Computed values

[DD-RSH-CAM] rhombohedral LaAlO3 (R-3c), Zr on La's site: distance from the Zr atom to its nearest neighbour, O (charge +1) = 2.22 Å, displacement of the Zr atom from the lattice site (charge +1) = 0.33 Å, distance from the Zr atom to its nearest neighbour, O (charge 0) = 2.24 Å, displacement of the Zr atom from the lattice site (charge 0) = 0.65 Å, distance from the Zr atom to its nearest neighbour, O (charge -1) = 2.23 Å, displacement of the Zr atom from the lattice site (charge -1) = 0.69 Å